At the DFT (PBEsol) level, Ni4ZrTi3 (I4/mmm) (remark: doubtful: the cell and its end members may not have kept one structure) shows an energy of mixing from NiTi and NiZr in the I4/mmm structure of 20.05 meV/atom.